aluminum nitride (#194) | LDA | lowest zone-center optical phonon frequency (negative if imaginary) 208.7 cm^-1
In3PAsSb (#156) | LDA | lowest zone-center optical phonon frequency (negative if imaginary) 33.16 cm^-1
silver aluminum sulfide (#115), under an applied pressure of 0.5 GPa | r²SCAN+D3(BJ)-ATM | lowest zone-center optical phonon frequency (negative if imaginary) 63.57 cm^-1 | average high-frequency dielectric constant 5.298 | orientationally averaged refractive index in the long-wavelength limit 2.302 | Δn (ne − no) 0.139 [expt.: AgAlS2 (chalcopyrite, I-42d) at ambient pressure: refractive index 2.3]
L12 ZrAl3 (Pm-3m), on the lattice of ZrPt3 | PBEsol | lowest zone-center optical phonon frequency (negative if imaginary) 234.8 cm^-1
CdZn5O6 (cadmium zinc oxide) (#25) | r2SCAN | lowest zone-center optical phonon frequency (negative if imaginary) 52.43 cm^-1 | directionally averaged lattice thermal conductivity κL at 300 K 16.22 W/(m·K) | mean κ_lat of the monoisotopic crystal at T = 300 K 17.30 W/(m·K)
In2Ti2O7 (C2/m), -2% biaxial strain in the (001) plane | HSE06 | lowest zone-center optical phonon frequency (negative if imaginary) 102.1 cm^-1
Sn3Si7 (tin silicide) (#119) | r2SCAN | lowest zone-center optical phonon frequency (negative if imaginary) 38.29 cm^-1
anatase TiO2 (I41/amd) | Buckingham (force field) | lowest zone-center optical phonon frequency (negative if imaginary) 225.7 cm^-1
Sn3C3Si2 (P3m1) | MACE-MPA-0 (machine-learned potential) | lowest zone-center optical phonon frequency (negative if imaginary) 48.83 cm^-1
Hf2VSe4Te2 (#156), constrained to the Hf2SnSe4Te2 lattice | rVV10 | lowest zone-center optical phonon frequency (negative if imaginary) 13.21 cm^-1
BaCo2F6 (P-31m), +2.4% uniaxial strain along [11-20] | r2SCAN | lowest zone-center optical phonon frequency (negative if imaginary) 69.88 cm^-1
CaO (P42/mnm) | r2SCAN (remark: doubtful) | lowest zone-center optical phonon frequency (negative if imaginary) 73.03 cm^-1
YAgZnAl2 (I4mm) | r2SCAN | lowest zone-center optical phonon frequency (negative if imaginary) 101.9 cm^-1
Sc4Se3SCl4 (Fmm2), -1% biaxial strain in the (001) plane | rVV10 | lowest zone-center optical phonon frequency (negative if imaginary) 79.20 cm^-1
Ta5Mo intermetallic (#123) | PET-MAD-S 1.6 (machine-learned potential) | lowest zone-center optical phonon frequency (negative if imaginary) 68.80 cm^-1
BaAu2Ga2 intermetallic (#139), +2.25% strain applied along the [001] axis | HSE06 | lowest zone-center optical phonon frequency (negative if imaginary) 54.44 cm^-1